Simulation summary

Crystal  System  Functional  Remark  Result
gaseous WO2(OEt)2⁺  doublet, cation of: diethoxodioxotungsten  ωB97X-D3(BJ)  -  shortest W-O distance (center to ligand) 1.679 Å; longest W-O distance (center to ligand) 1.867 Å; smallest O-W-O angle 102 degrees; largest O-W-O angle 111 degrees
gaseous WOCl4(OMe2)  name: tetrachloro(dimethyl ether)oxotungsten  ωB97X-D3(BJ)  -  shortest W-O distance (center to ligand) 1.662 Å; longest W-O distance (center to ligand) 2.411 Å; W-Cl distance (center to ligand) 2.300 Å; smallest Cl-W-Cl angle 88 degrees; largest Cl-W-Cl angle 163 degrees; smallest Cl-W-O angle 81 degrees
gaseous WO2H2⁺  doublet, cation of: dihydridodioxotungsten  ωB97X-D3(BJ)  -  shortest W-O distance (center to ligand) 1.652 Å; longest W-O distance (center to ligand) 1.814 Å; W-H distance (center to ligand) 1.700 Å; H-W-H angle 120 degrees; smallest H-W-O angle 104 degrees; largest H-W-O angle 112 degrees
gaseous WO2(OH)2⁺  doublet, cation of: dihydroxodioxotungsten  ωB97X-D3(BJ)  -  shortest W-O distance (center to ligand) 1.670 Å; longest W-O distance (center to ligand) 1.848 Å; smallest O-W-O angle 100 degrees; largest O-W-O angle 112 degrees
gaseous [W(OEt)5]2  -  PBE0-D3(BJ)  a ground state's spin is unsure  shortest W-O distance (centre to ligand) 1.884 Å; longest W-O distance (centre to ligand) 2.111 Å; intrinsic atomic orbital charge on the central W 1.81 e; Bader charge on the central W 2.88 e; distance between the two central atoms 3.328 Å
gaseous WO2H(OiPr)⁺  doublet, cation of: hydrido(isopropoxo)dioxotungsten  ωB97X-D3(BJ)  -  shortest W-O distance (center to ligand) 1.681 Å; longest W-O distance (center to ligand) 1.991 Å; W-H distance (center to ligand) 1.716 Å; smallest H-W-O angle 105 degrees; largest H-W-O angle 118 degrees; smallest O-W-O angle 108 degrees
gaseous WO2(OH)2  name: dihydroxodioxotungsten  ωB97X-D3(BJ)  -  shortest W-O distance (center to ligand) 1.701 Å; longest W-O distance (center to ligand) 1.884 Å; smallest O-W-O angle 109 degrees; largest O-W-O angle 110 degrees
gaseous WOCl4(OMe2)⁻  doublet, anion of: tetrachloro(dimethyl ether)oxotungsten  ωB97X-D3(BJ)  -  shortest W-O distance (center to ligand) 1.671 Å; longest W-O distance (center to ligand) 2.490 Å; W-Cl distance (center to ligand) 2.378 Å; smallest Cl-W-Cl angle 88 degrees; largest Cl-W-Cl angle 160 degrees; smallest Cl-W-O angle 79 degrees